crystal & space group & case & method & remark & result \\
\hline
Al/Ru-terminated RuAl(110) with adsorbed Al(CH$_{3}$)$_{2}$ & - & - & rev-vdW-DF2 & this method missed its lab check; some starts fell apart, so it may be short-lived & formation energy (against Al(s), CH4(g) and H2(g)) -0.46 eV \\
O-site Cl in amorphous In-Ga mixed oxide ([In]:[Ga] = 3:1) & - & - & r²SCAN & a learned potential made the glass; not checked against measurements; a lower hop is often missed; one hop doesn't show how mobile it is & standard deviation over sites of the lowest single-hop barrier (charge +1, Cl moves to another place) 0.51 eV \\
rutile titanium(IV) oxide & P4$_{2}$/mnm & Al-Mg pair (Al$_\text{Ti}$–Mg$_\text{Ti}$), charge -3, atom: O with 1 Ti at 1.79 Å, 1 Al at 1.87 Å and 1 Mg at 2.03 Å, 1.9 Å from the defect & r2SCAN ΔSCF & such values missed their lab check & core-level O 1s binding-energy shift (relative to the perfect crystal) -0.20 eV; initial-state part of the O 1s shift (relative to the perfect crystal) -0.63 eV; final-state (screening) part of the O 1s shift (relative to the perfect crystal) 0.43 eV \\
gaseous S(OtBu)2 & - & name: bis(tert-butoxo)sulfur & ωB97X-D3(BJ) & - & Hirshfeld charge on the S atom 0.13 e; Hirshfeld charge on each tert-butoxo ligand -0.07 e \\
Ga/V co-doped tetragonal ZrO$_{2}$ (P42/nmc) with 3.12% Ga and 3.12% V on the cation sites & - & zero pressure, one Zr$_{30}$GaVO$_{64}$ SQS & r2SCAN+rVV10 & not checked against measurements & Hill bulk modulus 190 GPa; Hill shear modulus 61 GPa \\
bare a-Al$_{2}$O$_{3}$ & - & surface Al atom (bonded to 5 O; 2.5 Å below the adsorbate-free surface's top heavy atom) beside reacted ZnEt2 (split into C2H5Zn (on O) and C2H5 (on Al)), adsorbate coverage of 0.90 per nm² & r2SCAN+rVV10 & one small patch, and a learned potential made the glass; other products may be lower & shortest bond length Al-O 1.77 Å; longest bond length Al-O 2.17 Å \\
interfacial O-vacancy–NH complex at the monoclinic HfO$_{2}$(001)/amorphous SiO$_{2}$ interface & - & d = 0.7 Å from interface 1 into m-HfO$_{2}$ & r²SCAN & one site in one model; not checked against measurements & binding energy (positive if bound) relative to a free NH radical (charge +2 before and after) 2.08 eV; binding energy (positive if bound) relative to a free NH radical (charge +1 before and after) 3.88 eV; binding energy (positive if bound) relative to a free NH radical (charge 0 before and after) 6.26 eV; binding energy (positive if bound) relative to a free NH radical (Fermi level at mid-gap of monoclinic HfO2) 3.92 eV \\
β-Ga2O3 & C2/m & S on O's site, threefold (two octahedral Ga neighbors) O site, charge +2, S relaxed off the site & r²SCAN & - & displacement of S from the lattice site 0.68 Å \\
HfF$_{4}$($\bar{1}$11) slab & - & reaction HfH* + 3 F* → Hf vacancy + HfHF3(g) at a top Hf atom (originally bonded to 6 F), 1.78 nm² supercell & HSE06-D3(BJ)//r2SCAN+rVV10 & not checked against measurements & desorption energy of the etch product 2.91 eV \\
N$_{2}$O* on Cl-precovered Ru(0001), 5.9 Cl nm⁻² & - & supercell area of 1.02 nm² & RPBE//rev-vdW-DF2 & the same calculation in rev-vdW-DF2 missed its lab check on clean surfaces; an adsorbed state may be short-lived & change in adsorption energy from the clean surface (positive if weaker) 0.04 eV \\
gold & Fm$\bar{3}$m & dissolved Co & RPBE on r2SCAN geometries & the same calculation in r2SCAN missed its lab check on differences between solutes & equilibrium activation energy of diffusion by vacancies, from its most stable site 0.92 eV \\
diamond cubic Si & Fd-3m & N on Si's site next to Se on Si's site, charge 0, spin 1/2, about C3v symmetry, nucleus: Si with 4 Si at 2.36 Å, 5.88 Å from the atom with the most spin, mean of 6 alike & r2SCAN on HSE06 geometries & the cell is far too small for this state; sensitive to the k-mesh & net spin on the atom (in its Voronoi cell) 0.007 electrons \\